At the PBEsol on HSE06 geometries level, the Zn_Si–F_i pair in c-Si (charge 0, spin 1/2, about Cs symmetry, nucleus: Si with 1 Zn at 2.32 Å and 3 Si at 2.32 to 2.35 Å, 4.12 Å from the atom with the most spin, mean of 2 alike) (remark: the isotropic part lacks core polarization) shows an A_iso(²⁹Si) of -7.18 MHz and an anisotropic part b of the silicon-29 hyperfine interaction (where A∥ = a + 2b) of -4.76 MHz. According to LC-ωPBE-D3(BJ)/SMD//B3LYP-D4, the aqueous cleavage of the Ga-O bond of Ga(OH)2(H2O)-OIn(OH)2(H2O) (a cluster model of an oxide of In, Ga, Zn or Sn, such as IGZO or ITO) by oxalic acid (3 additional explicit H₂O, etchant at 1 mol L⁻¹, path starting with binding of the new group at the metal center) (remark: this method missed its lab check; the metal has fewer neighbors than in many solids, so may react far more easily than its film; the metal may hold too few waters; ωB97M-V's barriers on metals are below measured ones; forms with a further bridge, which can be much lower, were left out) has a ΔG‡(25 °C, largest rise from reactants or any earlier minimum) of 44.0 kJ/mol and a log10 of the pseudo-first-order Eyring rate constant per bond in s⁻¹ at 25 °C and 1 mol/L etchant of 5.1.